DFT (r2SCAN) gives tetragonal Zn<sub>2</sub>SiO<sub>4</sub> in I-42m (at a temperature of 600 K) a lattice thermal conductivity of 8.7 W/(m K), an isotopically pure lattice thermal conductivity of 8.9 W/(m K), a lattice thermal conductivity in 100 nm grains of 5.2 W/(m K), a lattice thermal diffusivity of 2.9 mm²/s, an isochoric heat capacity of 3.01 MJ/(m³ K) and a heat capacity weighted anharmonic linewidth percent of frequency of 3.0.